First-principles data

Boltzmann equation in PET-MAD, on a structure that the potential relaxed and DFT didn't run on dipotassium selenide (K2Se) (Pnma, #62), temperature: 300 finished: fractional contribution of the wave-like channel to κph at T = 300 K from the BTE using a machine-learning potential (MLP) = 28 %, 4ph share of the total scattering rate of heat-carrying phonons at 300 K (phonon BTE with an ML potential) = 16 %, mean free path above which phonons carry half of the heat at 300 K (Boltzmann transport, machine-learned potential) = 4.2 nm
Boltzmann equation in PET-MAD, on a structure that the potential relaxed and DFT didn't run on lithium beryllium silicate (Li2BeSiO4) (I-42m, #121), temperature: 300 finished: fractional contribution of the wave-like channel to κph at T = 300 K from the BTE using a machine-learning potential (MLP) = 1 %, 4ph share of the total scattering rate of heat-carrying phonons at 300 K (phonon BTE with an ML potential) = 3 %, mean free path above which phonons carry half of the heat at 300 K (Boltzmann transport, machine-learned potential) = 50.6 nm
Boltzmann equation in PET-MAD, on a structure that the potential relaxed and DFT didn't run on Ba2ZnMoO6 (Fm-3m, #225), temperature: 300 finished: fractional contribution of the wave-like channel to κph at T = 300 K from the BTE using a machine-learning potential (MLP) = 8 %, 4ph share of the total scattering rate of heat-carrying phonons at 300 K (phonon BTE with an ML potential) = 11 %, mean free path above which phonons carry half of the heat at 300 K (Boltzmann transport, machine-learned potential) = 9.9 nm
Boltzmann equation in PET-MAD, on a structure that the potential relaxed and DFT didn't run on HfAs2Se2 (P-3m1, #164), temperature: 300 finished: fractional contribution of the wave-like channel to κph at T = 300 K from the BTE using a machine-learning potential (MLP) = 1 %, 4ph share of the total scattering rate of heat-carrying phonons at 300 K (phonon BTE with an ML potential) = 16 %, mean free path above which phonons carry half of the heat at 300 K (Boltzmann transport, machine-learned potential) = 71.8 nm
Boltzmann equation in PET-MAD, on a structure that the potential relaxed and DFT didn't run on RbZn2ScS4 (P-3m1), temperature: 300 finished: fractional contribution of the wave-like channel to κph at T = 300 K from the BTE using a machine-learning potential (MLP) = 3 %, 4ph share of the total scattering rate of heat-carrying phonons at 300 K (phonon BTE with an ML potential) = 9 %, mean free path above which phonons carry half of the heat at 300 K (Boltzmann transport, machine-learned potential) = 29.3 nm
Boltzmann equation in PET-MAD, on a structure that the potential relaxed and DFT didn't run on Ba5Zr2O9 (P2/c, #13), temperature: 300 finished: fractional contribution of the wave-like channel to κph at T = 300 K from the BTE using a machine-learning potential (MLP) = 38 %, 4ph share of the total scattering rate of heat-carrying phonons at 300 K (phonon BTE with an ML potential) = 7 %, mean free path above which phonons carry half of the heat at 300 K (Boltzmann transport, machine-learned potential) = 3.9 nm
Boltzmann equation in PET-MAD, on a structure that the potential relaxed and DFT didn't run on NaZn2ScS4 (P-3m1), temperature: 300 finished: fractional contribution of the wave-like channel to κph at T = 300 K from the BTE using a machine-learning potential (MLP) = 3 %, 4ph share of the total scattering rate of heat-carrying phonons at 300 K (phonon BTE with an ML potential) = 7 %, mean free path above which phonons carry half of the heat at 300 K (Boltzmann transport, machine-learned potential) = 21.8 nm
Boltzmann equation in PET-MAD, on a structure that the potential relaxed and DFT didn't run on PbLa2O5 (Imm2), temperature: 300 finished: fractional contribution of the wave-like channel to κph at T = 300 K from the BTE using a machine-learning potential (MLP) = 9 %, 4ph share of the total scattering rate of heat-carrying phonons at 300 K (phonon BTE with an ML potential) = 5 %, mean free path above which phonons carry half of the heat at 300 K (Boltzmann transport, machine-learned potential) = 22.1 nm
Boltzmann equation in PET-MAD, on a structure that the potential relaxed and DFT didn't run on HgBeF4 (I41/a), temperature: 300 finished: fractional contribution of the wave-like channel to κph at T = 300 K from the BTE using a machine-learning potential (MLP) = 16 %, 4ph share of the total scattering rate of heat-carrying phonons at 300 K (phonon BTE with an ML potential) = 12 %, mean free path above which phonons carry half of the heat at 300 K (Boltzmann transport, machine-learned potential) = 6.4 nm
Boltzmann equation in PET-MAD, on a structure that the potential relaxed and DFT didn't run on half-Heusler TaFeSb, temperature: 300 finished: fractional contribution of the wave-like channel to κph at T = 300 K from the BTE using a machine-learning potential (MLP) = 0.0 %, 4ph share of the total scattering rate of heat-carrying phonons at 300 K (phonon BTE with an ML potential) = 3 %, mean free path above which phonons carry half of the heat at 300 K (Boltzmann transport, machine-learned potential) = 66.6 nm
Boltzmann equation in PET-MAD, on a structure that the potential relaxed and DFT didn't run on Mg2PbP2 (P-3m1, #164), temperature: 300 finished: fractional contribution of the wave-like channel to κph at T = 300 K from the BTE using a machine-learning potential (MLP) = 13 %, 4ph share of the total scattering rate of heat-carrying phonons at 300 K (phonon BTE with an ML potential) = 27 %, mean free path above which phonons carry half of the heat at 300 K (Boltzmann transport, machine-learned potential) = 2.2 nm
Boltzmann equation in PET-MAD, on a structure that the potential relaxed and DFT didn't run on delafossite CuCoO2, temperature: 300 finished: fractional contribution of the wave-like channel to κph at T = 300 K from the BTE using a machine-learning potential (MLP) = 0.0 %, 4ph share of the total scattering rate of heat-carrying phonons at 300 K (phonon BTE with an ML potential) = 10 %, mean free path above which phonons carry half of the heat at 300 K (Boltzmann transport, machine-learned potential) = 141.6 nm
Boltzmann equation in PET-MAD, on a structure that the potential relaxed and DFT didn't run on BaB2S4 (Cccm, #66), temperature: 300 finished: fractional contribution of the wave-like channel to κph at T = 300 K from the BTE using a machine-learning potential (MLP) = 2 %, 4ph share of the total scattering rate of heat-carrying phonons at 300 K (phonon BTE with an ML potential) = 4 %, mean free path above which phonons carry half of the heat at 300 K (Boltzmann transport, machine-learned potential) = 22.4 nm
Boltzmann equation in PET-MAD, on a structure that the potential relaxed and DFT didn't run on LiAl2TaO6 (R3), temperature: 300, grain: 20 finished: fractional contribution of the wave-like channel to κph at T = 300 K from the BTE using a machine-learning potential (MLP) = 7 %, 4ph share of the total scattering rate of heat-carrying phonons at 300 K (phonon BTE with an ML potential) = 3 %, mean free path above which phonons carry half of the heat at 300 K (Boltzmann transport, machine-learned potential) = 27.8 nm, κl,avg (grain size 20 nm, 300 K, MLIP-BTE) = 3.21 W/(m·K)
Boltzmann equation in PET-MAD, on a structure that the potential relaxed and DFT didn't run on ordered K1.5Na1.5As (P-3m1, #164), temperature: 300 finished: fractional contribution of the wave-like channel to κph at T = 300 K from the BTE using a machine-learning potential (MLP) = 30 %, 4ph share of the total scattering rate of heat-carrying phonons at 300 K (phonon BTE with an ML potential) = 15 %, mean free path above which phonons carry half of the heat at 300 K (Boltzmann transport, machine-learned potential) = 7.3 nm
Boltzmann equation in PET-MAD, on a structure that the potential relaxed and DFT didn't run on RbAgCdS2 (P21/c, #14), temperature: 300 finished: fractional contribution of the wave-like channel to κph at T = 300 K from the BTE using a machine-learning potential (MLP) = 42 %, 4ph share of the total scattering rate of heat-carrying phonons at 300 K (phonon BTE with an ML potential) = 16 %, mean free path above which phonons carry half of the heat at 300 K (Boltzmann transport, machine-learned potential) = 13.6 nm
Boltzmann equation in PET-MAD, on a structure that the potential relaxed and DFT didn't run on BiAlO4 (I41md, #109), temperature: 300 finished: fractional contribution of the wave-like channel to κph at T = 300 K from the BTE using a machine-learning potential (MLP) = 4 %, 4ph share of the total scattering rate of heat-carrying phonons at 300 K (phonon BTE with an ML potential) = 4 %, mean free path above which phonons carry half of the heat at 300 K (Boltzmann transport, machine-learned potential) = 46.3 nm
Boltzmann equation in PET-MAD, on a structure that the potential relaxed and DFT didn't run on BaZn2N2 (P-3m1), temperature: 300 finished: fractional contribution of the wave-like channel to κph at T = 300 K from the BTE using a machine-learning potential (MLP) = 6 %, 4ph share of the total scattering rate of heat-carrying phonons at 300 K (phonon BTE with an ML potential) = 10 %, mean free path above which phonons carry half of the heat at 300 K (Boltzmann transport, machine-learned potential) = 23.9 nm
Boltzmann equation in PET-MAD, on a structure that the potential relaxed and DFT didn't run on K3Ca2As3 (I4cm, #108), temperature: 300 finished: fractional contribution of the wave-like channel to κph at T = 300 K from the BTE using a machine-learning potential (MLP) = 27 %, 4ph share of the total scattering rate of heat-carrying phonons at 300 K (phonon BTE with an ML potential) = 11 %, mean free path above which phonons carry half of the heat at 300 K (Boltzmann transport, machine-learned potential) = 13.3 nm
Boltzmann equation in PET-MAD, on a structure that the potential relaxed and DFT didn't run on Cs3Cu3P2 (R-3m, #166), temperature: 300 finished: fractional contribution of the wave-like channel to κph at T = 300 K from the BTE using a machine-learning potential (MLP) = 13 %, 4ph share of the total scattering rate of heat-carrying phonons at 300 K (phonon BTE with an ML potential) = 12 %, mean free path above which phonons carry half of the heat at 300 K (Boltzmann transport, machine-learned potential) = 8.6 nm
Boltzmann equation in PET-MAD, on a structure that the potential relaxed and DFT didn't run on potassium monophosphide (KP) (P212121, #19), temperature: 300 finished: fractional contribution of the wave-like channel to κph at T = 300 K from the BTE using a machine-learning potential (MLP) = 18 %, 4ph share of the total scattering rate of heat-carrying phonons at 300 K (phonon BTE with an ML potential) = 9 %, mean free path above which phonons carry half of the heat at 300 K (Boltzmann transport, machine-learned potential) = 7.4 nm
Boltzmann equation in PET-OMAD, on a structure that the potential relaxed and DFT didn't run on ZnICl (Pna21, #33), temperature: 300 finished: fractional contribution of the wave-like channel to κph at T = 300 K from the BTE using a machine-learning potential (MLP) = 14 %, 4ph share of the total scattering rate of heat-carrying phonons at 300 K (phonon BTE with an ML potential) = 29 %, mean free path above which phonons carry half of the heat at 300 K (Boltzmann transport, machine-learned potential) = 8.6 nm
Boltzmann equation in PET-MAD, on a structure that the potential relaxed and DFT didn't run on SrRh2SnO6 (C2/m), temperature: 300 finished: fractional contribution of the wave-like channel to κph at T = 300 K from the BTE using a machine-learning potential (MLP) = 2 %, 4ph share of the total scattering rate of heat-carrying phonons at 300 K (phonon BTE with an ML potential) = 5 %, mean free path above which phonons carry half of the heat at 300 K (Boltzmann transport, machine-learned potential) = 28.3 nm
Boltzmann equation in PET-MAD, on a structure that the potential relaxed and DFT didn't run on barium hexafluoropalladate(IV) (BaPdF6) (R-3, #148), temperature: 300 finished: fractional contribution of the wave-like channel to κph at T = 300 K from the BTE using a machine-learning potential (MLP) = 6 %, 4ph share of the total scattering rate of heat-carrying phonons at 300 K (phonon BTE with an ML potential) = 14 %, mean free path above which phonons carry half of the heat at 300 K (Boltzmann transport, machine-learned potential) = 11.4 nm
Boltzmann equation in PET-MAD, on a structure that the potential relaxed and DFT didn't run on NiAsP7 (C2/m, #12), temperature: 300 finished: fractional contribution of the wave-like channel to κph at T = 300 K from the BTE using a machine-learning potential (MLP) = 1 %, 4ph share of the total scattering rate of heat-carrying phonons at 300 K (phonon BTE with an ML potential) = 6 %, mean free path above which phonons carry half of the heat at 300 K (Boltzmann transport, machine-learned potential) = 89.0 nm
Boltzmann equation in PET-OMat, on a structure that the potential relaxed and DFT didn't run on SrCo2PtO6 (C2/m, #12), temperature: 300 finished: fractional contribution of the wave-like channel to κph at T = 300 K from the BTE using a machine-learning potential (MLP) = 1 %, 4ph share of the total scattering rate of heat-carrying phonons at 300 K (phonon BTE with an ML potential) = 4 %, mean free path above which phonons carry half of the heat at 300 K (Boltzmann transport, machine-learned potential) = 28.0 nm
Boltzmann equation in PET-MAD, on a structure that the potential relaxed and DFT didn't run on AgLaTe2 (P212121, #19), temperature: 300 finished: fractional contribution of the wave-like channel to κph at T = 300 K from the BTE using a machine-learning potential (MLP) = 22 %, 4ph share of the total scattering rate of heat-carrying phonons at 300 K (phonon BTE with an ML potential) = 10 %, mean free path above which phonons carry half of the heat at 300 K (Boltzmann transport, machine-learned potential) = 22.5 nm
Boltzmann equation in PET-MAD, on a structure that the potential relaxed and DFT didn't run on Hg2CdS2Br2 (I212121, #24), temperature: 300 finished: fractional contribution of the wave-like channel to κph at T = 300 K from the BTE using a machine-learning potential (MLP) = 25 %, 4ph share of the total scattering rate of heat-carrying phonons at 300 K (phonon BTE with an ML potential) = 17 %, mean free path above which phonons carry half of the heat at 300 K (Boltzmann transport, machine-learned potential) = 12.0 nm
Boltzmann equation in PET-OMAD, on a structure that the potential relaxed and DFT didn't run on Mg2PtO4 (Cmmm, #65), temperature: 300 finished: fractional contribution of the wave-like channel to κph at T = 300 K from the BTE using a machine-learning potential (MLP) = 1 %, 4ph share of the total scattering rate of heat-carrying phonons at 300 K (phonon BTE with an ML potential) = 6 %, mean free path above which phonons carry half of the heat at 300 K (Boltzmann transport, machine-learned potential) = 44.0 nm
Boltzmann equation in PET-MAD, on a structure that the potential relaxed and DFT didn't run on ZnWN2 (P63/mmc, #194), temperature: 300 finished: fractional contribution of the wave-like channel to κph at T = 300 K from the BTE using a machine-learning potential (MLP) = 1 %, 4ph share of the total scattering rate of heat-carrying phonons at 300 K (phonon BTE with an ML potential) = 19 %, mean free path above which phonons carry half of the heat at 300 K (Boltzmann transport, machine-learned potential) = 33.2 nm
Boltzmann equation in PET-MAD, on a structure that the potential relaxed and DFT didn't run on K3Na3Sb2 (P21/m), temperature: 300 finished: fractional contribution of the wave-like channel to κph at T = 300 K from the BTE using a machine-learning potential (MLP) = 32 %, 4ph share of the total scattering rate of heat-carrying phonons at 300 K (phonon BTE with an ML potential) = 14 %, mean free path above which phonons carry half of the heat at 300 K (Boltzmann transport, machine-learned potential) = 7.6 nm
Boltzmann equation in PET-MAD, on a structure that the potential relaxed and DFT didn't run on CuReN2 (P63/mmc, #194), temperature: 300 finished: fractional contribution of the wave-like channel to κph at T = 300 K from the BTE using a machine-learning potential (MLP) = 0.0 %, 4ph share of the total scattering rate of heat-carrying phonons at 300 K (phonon BTE with an ML potential) = 9 %, mean free path above which phonons carry half of the heat at 300 K (Boltzmann transport, machine-learned potential) = 200.6 nm